## Y3InO (space group I4/mmm)
r2SCAN results
density of states at the Fermi level: 0.55 per eV per atom

## CaCePt4 (space group F-43m)
r2SCAN results
density of states at the Fermi level: 1.04 per eV per atom

## orthorhombic ordered Ba1.5Sr0.5In (space group #26)
r2SCAN results
density of states at the Fermi level: 1.04 per eV per atom

## orthorhombic chromium tantalum oxide (Cr3Ta8O24) (space group #25)
r²SCAN+U results
density of states at the Fermi level: 0.040 per eV per atom

## La2RhIrGa4 (space group Amm2)
r2SCAN results
density of states at the Fermi level: 0.62 per eV per atom

## monoclinic manganese zirconium sulfide (MnZr2S4) (space group #8)
r2SCAN results
density of states at the Fermi level: 0.24 per eV per atom

## TiNb2Ga2 (space group P4/mbm)
r2SCAN results
density of states at the Fermi level: 0.73 per eV per atom

## trigonal strontium lanthanum iridium oxide (SrLaIrO6) (space group #163)
r2SCAN results
density of states at the Fermi level: 0.47 per eV per atom